Calculated properties

## ordered Mg₀.₅Cd₀.₅Se (space group P1)
PBEsol results
cell volume per atom: 26.4 A^3/atom